- trigonal LuPdAl (P31m), Au-for-Pd substitution (6-fold site), substitution level 1/9: HSE06 DOS within ~0.4 eV of EF 0.480 states/eV per atom
- tetragonal SnGe15 (P-42m): PBEsol DOS within ~0.4 eV of EF 0.055 states/eV per atom
- BaIrGa2 (P63/mmc): SevenNet-l3i5 (machine-learned potential) B0 80 GPa
- monoclinic In3GaS4 (Pm), neutral In vacancy (site 1 of 3), supercell of 32 atoms: HSE06 calculated energy separation between the highest filled and lowest empty states 0.968 eV, total spin moment per cell 1 Bohr magnetons, largest atomic spin magnetic moment 0.414 Bohr magnetons
- monoclinic Pd3CuGa2 (C2/c), Au-for-Cu substitution, substitution level 1/4: r2SCAN lattice parameter along the a axis 7.338 Å, b-axis lattice constant 13.24 Å, c lattice constant 5.167 Å, average distance from the impurity site to the 12 nearest atoms 2.763 Å, relative variation of the volume per atom 1.913 %
- MgIn2P2 (P63/mmc), Si substituting for P, 1 in 16: optB88-vdW DOS within ~0.4 eV of EF 0.153 states/eV per atom
- Zr5N5O2 (C2/m), neutral N vacancy (4-fold site), 36-atom cell, from the pure elements: HSE06 (remark: doubtful: it includes the strain energy of another functional's geometry) formation enthalpy 3.46 eV
- Ti2NbAl9 (I4/mmm), Hf substituting for Ti, 1 in 8: TM DOS within ~0.4 eV of EF 0.345 states/eV per atom
- tetragonal disilicon carbide (Si2C) (I-4m2), Ga-for-Si substitution (next to 4 C), substitution level 1/20: r²SCAN+SOC DOS within ~0.4 eV of EF 0.138 states/eV per atom
- trigonal Mg4SnSiO8 (P3m1), neutral Mg vacancy (site 2 of 2), supercell of 42 atoms: GAM total spin moment per cell 2 Bohr magnetons, largest atomic spin magnetic moment 0.389 Bohr magnetons
- monoclinic Sb3As5Se12 (Pm): PET-OMat-S+D3(BJ) (machine-learned potential) B0 27 GPa
- tetragonal MgAg2TiSe4 (I-4), neutral antisite Ti on the Mg sublattice, supercell of 32 atoms: HSE06 calculated largest Eg near the Fermi energy 0.930 eV, calculated energy separation between the highest filled and lowest empty states 0.874 eV, total spin moment per cell 2 Bohr magnetons, largest atomic spin magnetic moment 1.520 Bohr magnetons
- monoclinic Pt2S3Se (C2/m), 2D sheet, 1 ML: SevenNet-0+D3(BJ) (machine-learned potential) E_f -0.29 eV atom⁻¹
- trigonal Sr3Pd6Bi2Sb (P-3m1), neutral Pd vacancy, 36-atom supercell, elemental reference states: HSE06 (remark: doubtful: it includes the strain energy of another functional's geometry) formation enthalpy 1.09 eV
- cubic silver(I) arsenate (Ag3AsO4) (P-43n): HSEsol DOS within ~0.4 eV of EF 0.004 states/eV per atom
- orthorhombic Sc4Sb2PS (Cmmm): r2SCAN DOS within ~0.4 eV of EF 0.319 states/eV per atom, Hill-averaged shear modulus GH 50.77 GPa, aggregate Young's modulus Y (VRH) 126.0 GPa, alloy formation enthalpy from the Cmmm parent compounds Sc4Sb3S and Sc4P3S 86.26 meV atom⁻¹, ν (Hill average) 0.241, longitudinal acoustic velocity (polycrystalline average) 5.713 km s⁻¹